Task: estimate the r²SCAN result for La2PdGe3 (Pmm2).
Answer: Fermi-level density of states 0.32 per eV per atom

Q: What does r²SCAN give for BaAg2In2 (I4/mmm)?
A: The Fermi-level density of states is 0.56 per eV per atom.

Task: estimate the r²SCAN result for TiRu4Sn3 (I4/mmm).
Answer: Fermi-level density of states 0.13 per eV per atom

Task: estimate the r²SCAN result for Sc2PtZn3 (Fmmm).
Answer: Fermi-level density of states 0.46 per eV per atom

Q: What does r²SCAN give for Zr2Cr4Ga3N3 (C2/c)?
A: The Fermi-level density of states is 0.58 per eV per atom.

Task: estimate the r²SCAN result for Ag2Te2O7 (Imma).
Answer: Fermi-level density of states 0.093 per eV per atom

Q: What does r²SCAN give for CaPtSi (Pnma)?
A: The Fermi-level density of states is 0.44 per eV per atom.

Task: estimate the r²SCAN result for NbMn (Pm-3m).
Answer: Fermi-level density of states 0.30 per eV per atom

Q: What does r²SCAN give for LaRhAs (P63/mmc)?
A: The Fermi-level density of states is 0.97 per eV per atom.

Task: estimate the r²SCAN result for NbCrGe (Pnma).
Answer: Fermi-level density of states 0.24 per eV per atom

Q: What does r²SCAN give for Mg6AlSn (P4/mmm)?
A: The Fermi-level density of states is 0.37 per eV per atom.

Q: What does r2SCAN+rVV10 give for La2In5Bi5 (C2/m)?
A: The Fermi-level density of states is 0.41 per eV per atom.